At the DFT-r2SCAN level, PdCrPaO6 (space group P-31c, #163) shows a separation of the two highest valence bands in the VBM spin channel of 0.00 eV.

At the r2SCAN+U+rVV10 level, FrFe2Cl6 (space group C2, #5) shows a separation of the two highest valence bands in the VBM spin channel of 0.67 eV.

At the DFT-r2SCAN level, La3GdO4Br4 (space group P4mm) shows a separation of the two highest valence bands in the VBM spin channel of 0.00 eV.

At the r2SCAN+U level, Mg4Mo3O12 (space group Pnma, #62) shows a separation of the two highest valence bands in the VBM spin channel of 0.00 eV.